Simulation summary

Task: estimate the r2SCAN+rVV10 result for NbMo$_{2}$Ga (P4$_{2}$/mmc).
Answer: highest ⁹³Nb NQR frequency 18.95 MHz